DFT results

| crystal | space group | theory | result |
|---|---|---|---|
| Al3DySrO7 | Cmm2 | r2SCAN meta-GGA | c-axis hole effective mass 2.8 m_0; hole mass along the b-axis 7.5 m_0 |
| C9H7IN2O | P-1 | r2SCAN+rVV10 | hole effective mass at 12 degrees from the crystallographic c direction 3.9 m_0; effective mass of holes at 5° to the a-axis 13 m_0; hole effective mass m_h* at 5° from the b* axis 25 m_0 |
| ZrZn6Ba6S14 | I4/mcm | r2SCAN+rVV10 | valence-band hole effective mass within the ab plane 2.1 m_0; c-axis hole effective mass 1.7 m_0 |
| BiAsO3 | P2_1/m | r2SCAN+rVV10 | hole effective mass along the a axis 0.83 m_0; hole mass along the b-axis 3.1 m_0; hole effective mass perpendicular to the ab plane 6.7 m_0 |
| PdFrIO6 | P312 | r2SCAN meta-GGA | valence-band hole effective mass within the ab plane 4.7 m_0 |
| Fe2MnCa3O8 | P2_1 | r2SCAN+U | hole mass along the b-axis 0.81 m_0; hole effective mass along the a axis 1.3 m_0 |
| C9H12N2O2S | P2_1 | r2SCAN+rVV10 | effective mass of holes at 2° to the a-axis 4.5 m_0; hole mass along the b-axis 6.5 m_0; hole mass 2° off the ab-plane normal 21 m_0 |
| NpCdCsS3 | Cmcm | r2SCAN+rVV10 | c-axis hole effective mass 0.54 m_0 |
| Sn2SiSe4 | Cm | r2SCAN+rVV10 | hole mass 13° off the ab-plane normal 0.097 m_0; hole mass along the b-axis 0.37 m_0; effective mass of holes at 13° to the a-axis 3.9 m_0 |
| Tl2NaAsCl6 | R-3 | r2SCAN+rVV10 | valence-band hole effective mass within the ab plane 8.0 m_0; c-axis hole effective mass 2.1 m_0 |
| Rh2S2IBr | Cm | r2SCAN+rVV10 | hole mass along the b-axis 0.80 m_0; effective mass of holes at 4° to the a-axis 1.8 m_0; hole mass 4° off the ab-plane normal 3.3 m_0 |
| Na3AlH2P2O9 | C2/m | r2SCAN meta-GGA | hole eff. mass (8° from [101]) 31 m_0 |
| LiY2AgTe4 | P2/m | r2SCAN+rVV10 | hole mass along the b-axis 0.30 m_0; hole effective mass at 2 degrees from the crystallographic c direction 0.35 m_0; m_h at 2° to the (100) plane normal 0.73 m_0 |
| VAmO4 | Fddd | r2SCAN meta-GGA | hole effective mass along the a axis 13 m_0; c-axis hole effective mass 30 m_0 |
| C20H14F4N4O2 | P-1 | r2SCAN+rVV10 | hole eff. mass (17° from [1−10]) 6.8 m_0; hole eff. mass (15° from [11−1]) 20 m_0; hole eff. mass (14° from [111]) 37 m_0 |
| UIBr2 | Cmcm | r2SCAN+rVV10 | hole effective mass along the a axis 0.71 m_0; c-axis hole effective mass 19 m_0 |
| V4CaO8 | Cm | r2SCAN+U | hole mass along the b-axis 5.9 m_0; hole effective mass along the a axis 9.4 m_0 |
| CrScKCl6 | C2/c | r2SCAN+U+rVV10 | effective mass of holes at 6° to the a-axis 32 m_0; hole mass along the b-axis 37 m_0 |
| K2MnW3O12 | R-3m | r2SCAN+U | valence-band hole effective mass within the ab plane 2.6 m_0; c-axis hole effective mass 5.1 m_0 |
| C18H24N2O10S2 | P-1 | r2SCAN+rVV10 | hole eff. mass (7° from [101]) 6.0 m_0; hole effective mass m_h* at 6° from [010] 13 m_0; m_h at 24° to the (100) plane normal 39 m_0 |
| K2ZrI6O18 | R-3 | r2SCAN meta-GGA | valence-band hole effective mass within the ab plane 6.3 m_0; c-axis hole effective mass 2.5 m_0 |
| NbAg3S4 | Pmn2_1 | r2SCAN meta-GGA | hole mass along the b-axis 0.73 m_0; hole effective mass along the a axis 1.1 m_0; c-axis hole effective mass 1.3 m_0 |
| VPaRbO4 | Imma | r2SCAN+U | hole effective mass along the a axis 4.0 m_0 |
| C5H2Cl3N | P2_1/c | r2SCAN+rVV10 | hole effective mass along the a axis 2.2 m_0; hole mass along the b-axis 6.1 m_0 |